DFT results

Q: What does HSE06 give for monoclinic SrTa2S4O2 (C2) (remark: doubtful)?
A: The effective mass of electrons is 1.23 m0.

Q: What does r2SCAN+D3(BJ)+SOC give for 1T-hafnium diselenide (-3.6% biaxial (0001) strain at constant perpendicular cell length)?
A: The E_strain is 33.23 meV atom⁻¹ and the avg. in-plane stress (+ = tension) is -6.331 GPa.

Task: estimate the PBEsol result for orthorhombic InGa2Si (Pmmm).
Answer: ΔEf 0.1 eV atom⁻¹

Q: What does HISS give for monoclinic CrAu5 (C2/m) (remark: not the ground state)?
A: The mean density of states in a window of roughly ±0.4 eV centred on EF is 0.235 states/eV per atom, the degree of spin polarisation around EF is 14.39 % and the maximum site-projected spin moment is 4.284 μ_B.

Task: estimate the r2SCAN-L result for Re3Si4 (I4/mmm).
Answer: mean density of states in a window of roughly ±0.2 eV centred on EF 0.405 states/eV per atom

Task: estimate the HISS result for tetragonal SrCu2SiSe4 (I-42m) (at the lattice parameters of CaCu2SiSe4).
Answer: theoretical bandgap 2.9 eV

Task: estimate the r2SCAN result for monoclinic ordered Rb0.2Cs0.6K0.2F (Cm).
Answer: V/N 24 Å³ per atom

Q: What does PET-OMat-S (machine-learned potential) give for monoclinic CaSe2 (C2/c)?
A: The V/N is 27 Å³ per atom.

Q: What does r2SCAN+D3(BJ) give for orthorhombic Sr2HfTe4 (Pbam)?
A: The theoretical bandgap is 0.7 eV.

Q: What does AM05 give for orthorhombic Rb2GeClBr3 (Immm)?
A: The effective mass of electrons is 0.18 m0.

Task: estimate the SevenNet-l3i5 (machine-learned potential) result for trigonal TlAlMo2O8 (thallium aluminum molybdate) (P-3m1).
Answer: V/N 18 Å³ per atom

Q: What does HISS give for rhombohedral Hf2GaC (R-3m) (+1.5% [11-20] uniaxial strain)?
A: The V/N is 16 Å³ per atom.